Computed values

crystal & symmetry & method & electrons per atom (filled shells, La 5d) & band centre from the Fermi level (filled shells, La 5d) [eV] & electrons per atom (filled shells, La 4f) & band centre from the Fermi level (filled shells, La 4f) [eV] & electrons per atom (filled shells, Cu 3d) & band centre from the Fermi level (filled shells, Cu 3d) [eV] \\
\hline
Cu$_{4}$La$_{3}$P$_{4}$ & Immm, No. 71 & r2SCAN meta-GGA & 2.4 & -2.98 & 0.2 & -2.51 & 9.7 & -3.83 \\